Calculated properties

Calculations on a neutral zirconium-on-tin antisite defect in Zr6MnSn2 (space group P-62m) (supercell of 27 atoms) with GGA-PBEsol yield a density of states N(E) averaged over approximately E_F ± 0.4 eV of 1.072 states/eV per atom.
Calculations on substitutional selenium on the boron site in YNi3AuB (space group P-31m) (site fraction 1/6) with r²SCAN yield a unit-cell parameter a of 5.176 angstrom, a c of 7.203 angstrom, a ⟨d⟩ from the doped site to its 6 NNs of 2.222 angstrom and an atomic volume change ΔΩ/Ω_0 of 3.338 %.
Calculations on a neutral missing silicon atom (site 6 of 7) in ordered Ge0.0625Si0.9375 (space group R3) (32-atom host supercell, Si-rich regime) with LDA (remark: doubtful: it includes the strain energy of another functional's geometry) yield a formation energy of 2.0 eV.
Calculations on GdCuO2(11-20) surface (space group R-3m) (thickness t = 5.4 Å) with HSE06 yield a valence band maximum below the vacuum level of 4.2 eV.